First-principles data

## β-silicon nitride [P6₃/m], Si-vacancy pair (Si_N–Va_N), charge +1, spin 1/2, on the N site with 3 Si at a mean 1.73 Å and the N site with 3 Si at a mean 1.74 Å, about C1 symmetry, nucleus: Si with 2 N at 1.79 to 1.82 Å and 1 Si at 2.22 Å, 2.62 Å from the atom with the most spin
HSE06 results
remark: the isotropic part lacks core polarization
principal ²⁹Si hyperfine value (smallest in size): 43.2 MHz
principal ²⁹Si hyperfine value (middle in size): 73.5 MHz
principal ²⁹Si hyperfine value (largest in size): 82.4 MHz

## an isolated pair of neutral Be and Cs atoms, lowest electronic state found, relative to the separate atoms
scalar-relativistic Hartree-Fock results
remark: not checked against measurements
interaction energy (0.9 Å apart): 89.89 eV
interaction energy (1 Å apart): 63.44 eV
interaction energy (1.1 Å apart): 45.09 eV
interaction energy (1.2 Å apart): 32.02 eV
interaction energy (1.3 Å apart): 22.74 eV
interaction energy (1.4 Å apart): 16.23 eV

## polar orthorhombic (Pca21) Hf0.5Zr0.5O2 with Gd on 6.25% of the cation sites and compensating vacancies on 1.56% of the O sites, clamped to the polar phase's (001) plane at +3% biaxial strain, in its own lowest orientation, one quasi-random Hf15Zr15Gd2O63 cell
r2SCAN results
remark: not checked against measurements
shortest edge of the pseudocubic cell: 4.992 Å
middle edge of the pseudocubic cell: 5.222 Å
longest edge of the pseudocubic cell: 5.443 Å

## a regular Ga-O bond near the interface of amorphous Al2O3 on amorphous InGaZnO4, 2.3 Å into the amorphous InGaZnO4 from interface 1, total charge 0, reaction: among the atoms of Ga-O + H2, a step that breaks Ga-O, In-O, In-O, In-O, Zn-O, Zn-O, Zn-O, O-Al and H-H and forms In-O, In-O, Zn-O, Zn-H, Zn-O, O-H and O-Al
HSE06 + transition-state theory with a kT/h prefactor results
remark: one path at one site in one model; a more direct path may be much lower; may include a change elsewhere in the stack; not checked against measurements
log10 of the zero-point-corrected forward rate per second (at 125 °C): 1.3
log10 of the zero-point-corrected forward rate per second (at 400 °C): 6.3
log10 of the zero-point-corrected reverse rate per second (at 125 °C): 8.7
log10 of the zero-point-corrected reverse rate per second (at 400 °C): 10.7

## pre-reaction complex of the gas-phase protolysis MoOCl₄ + CH₃OH → MoO(CH₃O)Cl₃ + HCl, spin singlet
ωB97M-V//ωB97X-D3(BJ) results
remark: not checked against measurements
enthalpy at 298 K relative to the separated reactants: -67.8 kJ/mol

## 2-butyne adsorbed on hydroxylated α-Al2O3(0001), with 15.3 bridging OH per nm², 0.73 intact molecules per nm²
r2SCAN+rVV10 in VASP results
remark: not checked against measurements
adsorption energy (negative if bound): -0.56 eV

## amorphous InGaZnO_x (In/Ga/Zn molar ratio 3/1/2), O atom (bonded to 4 In; 2.70 Å from the defect) at interstitial H (charge -1; as a hydroxyl; nearest metals In at 2.3 Å, In at 2.4 Å, In at 2.4 Å, In at 2.8 Å and In at 2.9 Å)
r2SCAN results
remark: not checked against measurements; a learned potential made the glass; it may ionize in a larger cell; metals trap two of the electrons, and in HSE06 such forms are almost never as stable as charge +1; without the cell's charged background, about 0.2 eV higher per unit of positive charge; with the core hole its sign may differ
initial-state O 1s binding-energy shift (relative to its element's mean in the defect-free film): 0.30 eV
initial-state O 1s binding-energy shift (relative to the same atom without the defect): 0.18 eV

## amorphous indium zinc oxide with an atomic In:Zn ratio of 1:1, O atom (neighbours Zn at 1.94 Å (which has 4 O), In at 2.09 Å (5 O), In at 2.24 Å (6 O), Zn at 2.27 Å (4 O); 1.68 Å from the defect) at an O vacancy (charge +2; the missing O was bonded to 1 In and 3 Zn; nearest metals Zn at 1.9 Å, In at 2.1 Å, Zn at 2.2 Å, Zn at 3.1 Å and Zn at 3.2 Å)
r2SCAN results
remark: such values missed their lab check; a learned potential made the glass
quadrupole coupling C_Q of ¹⁷O: 2.96 MHz
field-gradient asymmetry η: 0.32

## substitutional nitrogen impurity (N_O) in amorphous In-Ga-Zn-O of composition In:Ga:Zn = 2:1:3, at an O position whose bonds measured 1.88 and 1.92 Å to Zn and 2.04 Å to In before the defect was introduced
HISS results
remark: a learned potential made the glass; not checked against measurements, and a related check on crystals missed; a single hole may be bound too weakly; one site in one model; includes a lasting rearrangement of the glass
transition level below conduction band (+1/0): 0.36 eV
transition level above valence band (+1/0): 2.84 eV

## gas-phase reaction AsH2(NEt2) → AsH3 + EtN=CHMe
transition-state theory on PBE0-D3(BJ) results
remark: not checked against measurements
log10 of the high-pressure rate constant in s⁻¹ (200 °C): -21.8
log10 of the high-pressure rate constant in s⁻¹ (300 °C): -15.7
log10 of the high-pressure rate constant in s⁻¹ (400 °C): -11.4

## the gas-phase dissociation Al(SiH3)Cl2⁺ → Al(SiH3)Cl + Cl⁺
ωB97M-V//ωB97X-D3(BJ) results
remark: not checked against measurements
dissociation energy at 0 K: 8.49 eV

## adsorbate-free W(110), C atom (bonded to 3 H and N; one of 4 alike) of intact adsorbed SiMe2(NMe2)2, adsorbate coverage of 0.88 per nm²
RPBE ΔSCF on r2SCAN+rVV10 geometries results
remark: its lab check passed, but had no case like this; at best metastable, as a reacted form is lower
core-level C 1s binding energy (from the Fermi level, calibrated to one measured line): 285.89 eV

## m-Hf₀.₅Zr₀.₅O₂ (1̄11) slab in vacuum (P21/c, 2 cation layers), alternating Hf/Zr planes, optimized in-plane lattice constants, areas from the as-cut cell, no adsorbates
HSE06 on r2SCAN+rVV10 geometries results
remark: not checked against measurements; the k-mesh can miss a band edge
electron affinity (from the bulk band edge, face with the higher vacuum level): 2.59 eV
electron affinity (from the bulk band edge, face with the lower vacuum level): 2.45 eV

## diamond cubic Si [Fd-3m], Pd on Si's site next to interstitial H, charge 0, C1 symmetry, local vibrational mode: the highest of 2, mainly a stretch of Pd-H
PBEsol at r2SCAN's lattice results
harmonic wavenumber (64-site cell, one k-point): 1614 cm-1

## amorphous InGaZnO_x (In/Ga/Zn molar ratio 2/1/1), O atom (bonded to 4 In; 3.86 Å from the defect) at an O vacancy holding two H (charge +2; as one H on metal and a hydroxyl; the missing O was bonded to 1 In, 1 Ga and 1 Zn; nearest metals Ga at 1.8 Å, Zn at 2.1 Å, In at 2.1 Å, Ga at 3.0 Å and Zn at 3.6 Å)
r2SCAN results
remark: such values missed their lab check; a learned potential made the glass; includes a lasting rearrangement of the glass
quadrupole coupling C_Q of ¹⁷O: -2.51 MHz
field-gradient asymmetry η: 0.27

## C dangling bond back-bonded to three Si atoms near the interface of SiO₂ on the polar faces of 4H-SiC (model 4), 0.9 Å from the SiO₂/4H-SiC(0001̄) C-face interface (interface 2), on the 4H-SiC side
HISS results
remark: one site in one model; the same calculation in HSE06 failed its lab check
transition level above valence band of 4H-SiC (0/-1): 1.97 eV

## antiparallel BL PtS₂ in the AbC AcB → AbC BaC sliding transition, out-of-plane pressure of 1 GPa, stacking labeled bottom to top, anions in uppercase
LDA results
remark: not checked against measurements
lattice constant (fixed at the lone layer's): 3.519 Å
change in the electrostatic potential step (vacuum above minus below): -311.3 mV
switchable 2D polarization (half the magnitude of the change in the vertical dipole per area): 1.378 pC/m
sliding barrier: 39.34 meV per unit cell
sliding barrier per area: 3.669 meV/Å²
peak interlayer shear stress: 916 MPa

## Ti(N(CH3)2)2(NH3)Cl2 adsorbed on N/Ti-terminated TiN(100)
r2SCAN+rVV10//rev-vdW-DF2 results
remark: the same calculation in rev-vdW-DF2 missed its lab check
formation energy (against Ti(s), CH4(g), NH3(g), HCl(g) and H2(g)): -4.62 eV

## Ge-terminated Si(001)-(2×1), clean apart from the reaction site, with Ge as the top atomic layer, reaction GeH2* → GeH* + H* (decomposition of an adsorbed fragment; the group's H moves to a surface Ge atom that is two bonds from its site) bridging the two atoms of one dimer (Ge and Ge), slab model with a 2.36 nm² lateral cell
r2SCAN+rVV10 results
remark: a state with two lone dangling bonds may have a lower, spin-polarized form
zero-point correction to the reaction energy: -0.01 eV

## gaseous MoCpH⁻, sextet, anion of: (cyclopentadienyl)hydridomolybdenum
B2GP-PLYP-D3(BJ)//ωB97X-D3(BJ) results
electronic energy of the doublet relative to the sextet: 0.07 eV
electronic energy of the quartet relative to the sextet: 0.29 eV

## alpha-Ga2O3 [R-3c], interstitial Si
DD-RSH-CAM results
remark: a further charge may be stable; a lower state may be missing; this method missed its lab check
highest stable charge: 4 e
lowest stable charge: 0.00 e

## wurtzite cadmium sulfide, S-site As (As_S)
DD-RSH-CAM results
remark: a further charge may be stable; this method missed its lab check
highest stable charge: 5 e
lowest stable charge: -1 e

## amorphous Ta₂O₅ surface bearing 4.7 OH groups per nm², reaction O-H* + MoOCl4 → O-MoOCl3* + HCl, 1.27 nm² of surface per supercell
optB88-vdW//r2SCAN+rVV10 results
remark: r2SCAN+rVV10 missed its lab check on barriers; a lower path may exist; a proton moves first, over the path's highest saddle; includes a surface proton's move; one patch of a glass that a learned potential made; other bonds change too; the slab has a lower form
activation barrier (from the adsorbed state): 0.25 eV

## H₃O⁺-assisted cleavage of the Si–N bond of Si(NH₂)₃-NHSi(NH₂)₃ (a Si3N4 model cluster) by HF in water, extra explicit H2O: 3, etchant: 1 mol/L, preassociated, mechanism: associative
ωB97M-V/C-PCM//B3LYP-D4 results
remark: this method missed its lab check
Gibbs energy of the reactant complex relative to the separated reactants (25 °C): -88.4 kJ/mol
Gibbs energy of the first transition state relative to the separated reactants (Si-F forms, 25 °C): -65.4 kJ/mol
Gibbs energy of the first intermediate relative to the separated reactants (adduct, 25 °C): -128.8 kJ/mol
Gibbs energy of the second transition state relative to the separated reactants (H transfer, 25 °C): -102.8 kJ/mol
Gibbs energy of the second intermediate relative to the separated reactants (adduct, 25 °C): -138.0 kJ/mol
Gibbs energy of the third transition state relative to the separated reactants (Si-O forms, 25 °C): -84.1 kJ/mol

## aqueous-phase Si–H bond breaking induced by OH⁻ in the Si(GeH₃)(SiH₃)(OH)–H cluster representing SiGe, extra explicit waters: 3, etchant: 1 M, mechanism: associative
ωB97M-V/SMD//B3LYP-D4 results
remark: this method missed its lab check
gas-phase electronic part of the Gibbs energy barrier at 25 °C: 65.1 kJ/mol
continuum solvation part of the Gibbs energy barrier at 25 °C: -6.5 kJ/mol
zero-point part of the Gibbs energy barrier at 25 °C: -15.6 kJ/mol
thermal enthalpy part of the Gibbs energy barrier at 25 °C: -3.7 kJ/mol
entropic (-TΔS) part of the Gibbs energy barrier at 25 °C: 11.3 kJ/mol

## WAl12 [Im-3], r2SCAN structure
r2SCAN + Boltzmann transport with a constant mean free path results
remark: this method missed its lab check
apparent carrier density from the size of the mean Hall coefficient at 295 K: 1.05 ×10²² cm⁻³
Hall mobility at 295 K per nm of mean free path: 2.62 cm²/(V s)

## substitutional nitrogen impurity (N_O) in amorphous In-Ga-Zn-O of composition In:Ga:Zn = 3:1:1
HISS results
remark: a learned potential made the glass; not checked against measurements, and a related check on crystals missed
standard deviation over sites of the reaction energy of filling the O vacancy (from ½N2, charge 0 when empty and -1 when filled, Fermi level at the conduction band minimum): 0.68 eV

## alpha-AlF₃ (011̄2) slab with one surplus AlF₃ formula unit on the surface, reaction AlH* + 2 F* → AlHF2(g) at the added Al atom (originally bonded to 5 F), periodic surface cell, 1.92 nm² in area
RPBE//r2SCAN+rVV10 results
remark: not checked against measurements
desorption energy of the etch product: 1.76 eV

## gas-phase negative ion formation via e⁻ + SiH₂FCl → SiHFCl⁻ + H
r2SCAN-D4//ωB97X-D3(BJ) results
remark: not checked against measurements
thermochemical threshold energy at 0 K: 1.92 eV

## slab model of the orthorhombic Pca21 HfO₂ (001) surface (free-standing, 6 cation layers), c as the polar axis, each termination takes up 2 HCl per cell of area 26 Å², terminations named for their as-cleaved polarity
r2SCAN+rVV10 results
remark: not checked against measurements; the film left that phase as it relaxed, and what it became depends on the search; sensitive to the arrangement of H
vacuum level at the polarization's positive face minus that at its negative face: -0.01 eV

## amorphous InGaZnO₄, Ga atom (bonded to 4 O; 3.91 Å from the defect) at interstitial H (charge -1; as H on metal; nearest metals Zn at 1.6 Å, Zn at 1.8 Å, In at 2.7 Å, In at 2.7 Å and Zn at 3.2 Å)
LAK on r2SCAN geometries results
remark: such values missed their lab check; a learned potential made the glass; usually not the lowest form at this charge; includes a lasting rearrangement of the glass
quadrupole coupling C_Q of ⁷¹Ga: 14.0 MHz

## ZnTe [F-43m], interstitial N
HSE06 results
remark: a lower state may be missing; a charge may not be stable; this method missed its lab check
lowest stable charge: -3 e